DFT results

compound; space group; system; functional; remark; result
rutile stannic oxide; -; point defect Ni_Sn, total spin moment of 1 μB in the +1 charge state and 0 μB in the 0 charge state; HISS; such barriers missed their lab check, and real ones can be far lower; "classical electron-capture energy barrier from the crossing of the configuration-coordinate curves, initial charge +1 0.76 eV; Marcus electron-capture barrier, q = +1 0.72 eV; Eb,p (classical, CC diagram, q = 0 before capture) 0.00 eV; ΔEb for h⁺ capture (Marcus), initial charge state 0 0.00 eV"
alpha-gallium(III) nitride; -; nearest-neighbor P_N–H_i pair, spin-polarized, total moment 1 μB at charge state 0 and 0 μB at charge state -1, not the lowest-energy structure but a metastable one at charge state 0; HSE06; "one charge is never the lowest (negative U); such barriers missed their lab check, and real ones can be far lower"; "classical electron-capture energy barrier from the crossing of the configuration-coordinate curves, initial charge 0 0.06 eV; Marcus electron-capture barrier, q = 0 0.15 eV"
diamond cubic elemental silicon; -; nearest-neighbor C_Si–Sb_Si pair, total spin moment of 0 μB in the +1 charge state and 1 μB in the 0 charge state; HSE06; "the pair isn't bound at some charges; from an extrapolated curve; such barriers missed their lab check, and real ones can be far lower"; "classical electron-capture energy barrier from the crossing of the configuration-coordinate curves, initial charge +1 0.02 eV; Eb,p (classical, CC diagram, q = 0 before capture) 0.10 eV"
wurtzite AlN; P63mc; Ir on Al's site, net spin 3 μB at charge -1 and 2 μB at charge -2; r2SCAN; "from an extrapolated curve; such barriers missed their lab check, and real ones can be far lower"; classical electron-capture energy barrier from the crossing of the configuration-coordinate curves, initial charge -1 0.01 eV
quartz (silicon dioxide); P3221; nearest-neighbor C_O–V_O pair, total spin moment of 1 μB in the +1 charge state and 2 μB in the 0 charge state; DD-r2SCAN; "the spin is unsure; a lower electronic state was found; the carrier changes its orbital on the way; from an extrapolated curve; such barriers missed their lab check, and real ones can be far lower"; "classical electron-capture energy barrier from the crossing of the configuration-coordinate curves, initial charge +1 0.34 eV; Eb,p (classical, CC diagram, q = 0 before capture) 1.72 eV"
HfZrO4; Pc; S on O's site, on the O site with 2 Hf + 1 Zr neighbours at a mean 2.11 Å, net spin 0 μB at charge +2 and 1 μB at charge +1, in a metastable form at charge +1; HSE06; "a lower electronic state was found; one charge is never the lowest (negative U); the carrier changes its orbital on the way; one vibration describes it poorly; from an extrapolated curve; such barriers missed their lab check, and real ones can be far lower"; classical electron-capture energy barrier from the crossing of the configuration-coordinate curves, initial charge +2 0.02 eV
monoclinic HfO2; P21/c; C on O's site next to La on Hf's site, on the O site with 4 Hf neighbours at a mean 2.20 Å, net spin 1 μB at charge 0 and 0 μB at charge -1; HSE06; such barriers missed their lab check, and real ones can be far lower; "classical electron-capture energy barrier from the crossing of the configuration-coordinate curves, initial charge 0 0.48 eV; Marcus electron-capture barrier, q = 0 0.40 eV"
sapphire (aluminium oxide); -; point defect C_Al, spin-polarized, total moment 0 μB at charge state -1 and 1 μB at charge state -2, not the lowest-energy structure but a metastable one at charge state -1; r2SCAN; "it has rearranged away from the named sites; one charge is never the lowest (negative U); one vibration describes it poorly; such barriers missed their lab check, and real ones can be far lower"; "classical electron-capture energy barrier from the crossing of the configuration-coordinate curves, initial charge -1 0.04 eV; Marcus electron-capture barrier, q = -1 0.01 eV; ΔEb for h⁺ capture (Marcus), initial charge state -2 0.64 eV"
cubic diamond (carbon); -; point defect B_i, spin-polarized, total moment 0 μB at charge state -1 and 1 μB at charge state -2, not the lowest-energy structure but a metastable one at charge state -1; DD-r2SCAN; "the same atoms are lower as another defect; such barriers missed their lab check, and real ones can be far lower"; "classical electron-capture energy barrier from the crossing of the configuration-coordinate curves, initial charge -1 0.06 eV; Marcus electron-capture barrier, q = -1 0.08 eV"
monoclinic ZrO2; P21/c; Au on Zr's site, net spin 0 μB at charge -1 and 1 μB at charge -2; DD-r2SCAN; such barriers missed their lab check, and real ones can be far lower; "classical electron-capture energy barrier from the crossing of the configuration-coordinate curves, initial charge -1 0.22 eV; Marcus electron-capture barrier, q = -1 0.19 eV"
cubic Sc2O3; Ia-3; interstitial H, net spin 1 μB at charge 0 and 0 μB at charge -1; HSE06; "one charge is never the lowest (negative U); such barriers missed their lab check, and real ones can be far lower"; "classical electron-capture energy barrier from the crossing of the configuration-coordinate curves, initial charge 0 0.59 eV; Marcus electron-capture barrier, q = 0 0.64 eV; ΔEb for h⁺ capture (Marcus), initial charge state -1 0.07 eV"
indium gallium zinc oxide; P2/m; nearest-neighbor Zn_Ga–V_Ga pair, no cation disorder, net spin moment per supercell 2 μB in charge state 0 and 1 μB in charge state -1; HISS; "the carrier changes its orbital on the way; one vibration describes it poorly; such barriers missed their lab check, and real ones can be far lower"; "classical electron-capture energy barrier from the crossing of the configuration-coordinate curves, initial charge 0 0.00 eV; Marcus electron-capture barrier, q = 0 0.00 eV; ΔEb for h⁺ capture (Marcus), initial charge state -1 0.01 eV"
3C-SiC; F-43m; Pt on Si's site, net spin 1 μB at charge +1 and 2 μB at charge 0; HISS; "the spin is unsure; the carrier changes its orbital on the way; from an extrapolated curve; such barriers missed their lab check, and real ones can be far lower"; "classical electron-capture energy barrier from the crossing of the configuration-coordinate curves, initial charge +1 0.72 eV; Eb,p (classical, CC diagram, q = 0 before capture) 0.97 eV"
bixbyite In2O3; Ia-3; C on O's site, net spin 1 μB at charge +3 and 0 μB at charge +2; HISS; "it has rearranged away from the named sites; a lower state was found; one charge is never the lowest (negative U); the host also self-traps holes; such barriers missed their lab check, and real ones can be far lower"; "Eb,p (classical, CC diagram, q = +2 before capture) 0.38 eV; ΔEb for h⁺ capture (Marcus), initial charge state +2 0.19 eV"
magnesia; Fm-3m; point defect Sc_Mg, total spin moment of 0 μB in the +1 charge state and 1 μB in the 0 charge state; r2SCAN; "from an extrapolated curve; such barriers missed their lab check, and real ones can be far lower"; "classical electron-capture energy barrier from the crossing of the configuration-coordinate curves, initial charge +1 0.22 eV; Marcus electron-capture barrier, q = +1 0.23 eV"
ZrSiO4; I41/amd; N on O's site, net spin 1 μB at charge 0 and 0 μB at charge -1; r2SCAN; "from an extrapolated curve; such barriers missed their lab check, and real ones can be far lower"; Eb,p (classical, CC diagram, q = -1 before capture) 0.09 eV